First-principles data

Within PBEsol on rescaled r2SCAN geometries, a free-standing 0.58 nm diameter [100] nanowire of HfSi2 (Cmcm) (6 atoms per repeat, as Hf2Si4) is found to have a g(E$_F$), electronic density of states per atom at the Fermi level of 0.768 states/(eV atom).
Within LDA on PBEsol geometries, randomly placed Nb atoms on Cu sites in Cu (Fm-3m) (12.0 per 100 lattice sites) is found to have a g(E$_F$), electronic density of states per atom at the Fermi level of 0.49 states/(eV atom).
Randomly located nickel vacancy defects (V_Ni) in cubic AlNi$_3$ (Pm-3m, No. 221) (defect site fraction 2.9/100 overall, 4% on Ni sites, spin-polarized with FM initial guess) was studied in DFT (PBEsol) (remark: any ferromagnetism of this host is weak, and may not be real), where its g(E$_F$), electronic density of states per atom at the Fermi level equals 0.97 states/(eV atom).
Within r2SCAN on PBEsol geometries, antisite disorder in Sc2Al (P63/mmc) (long-range order parameter 0.01, where 1 is ordered and 0 random) (remark: the lattice partly rebuilt itself on relaxing; a cell changed shape, which a film might not allow) is found to have a g(E$_F$), electronic density of states per atom at the Fermi level of 1.0 states/(eV atom) and a total energy per atom referenced to the perfect lattice of 0.175 eV per atom.